formula & case & functional & remark & mean ICOHP of the intact back bonds to As before the modification (surface Ga bonded to 1 F of the added atoms) [eV] & mean ICOHP of the intact back bonds to As after the modification (surface Ga bonded to 1 F of the added atoms) [eV] \\
\hline
initially bare GaAs(110) surface at HF coverage of 8.9 nm⁻² & 1.35 nm^2 surface supercell & r2SCAN+rVV10 & from a provisional projection & -5.45 & -5.22 \\